InGa2Te3 in #12 was studied in r2SCAN+rVV10, where its change of the mean refractive index with pressure equals 137.19 10⁻³ per GPa, its largest acousto-optic figure of merit for longitudinal sound equals 2673.77 10⁻¹⁵ s³/kg and its largest Brillouin figure n⁷p²/ρv equals 27206 10⁻⁹ m² s/kg.